Calculated properties

monoclinic GeSiO4 (space group #10) by PBE+D3(BJ) (remark: doubtful: it includes the strain energy of another functional's geometry) => energy per atom referenced to the Pmn21 atomic arrangement -4.067 meV per atom
orthorhombic Ge2SSe (space group #26) by optB88-vdW => energy per atom referenced to the Pmn21 atomic arrangement -0.356 meV per atom
monoclinic Cu3PS4 (space group #6) by PBE (remark: doubtful: it includes the strain energy of another functional's geometry) => energy per atom referenced to the Pmn21 atomic arrangement 99.35 meV per atom
orthorhombic SnGeS2 (space group #26) by HSE06 (remark: doubtful: it includes the strain energy of another functional's geometry) => energy per atom referenced to the Pmn21 atomic arrangement -2.984 meV per atom
orthorhombic MgZn3O4 (space group #26), Pmc21 configuration, 33% heteroatomic pairs by PBEsol (remark: doubtful: it includes the strain energy of another functional's geometry) => energy per atom referenced to the Pmn21 atomic arrangement -1.014 meV per atom
HfZrSi2 (space group P21/m) by PBE (remark: doubtful: it includes the strain energy of another functional's geometry) => energy per atom referenced to the Pmn21 atomic arrangement 0.652 meV per atom
monoclinic In2TeS (space group #8) by PBEsol (remark: doubtful: it includes the strain energy of another functional's geometry) => energy per atom referenced to the Pmn21 atomic arrangement -9.149 meV per atom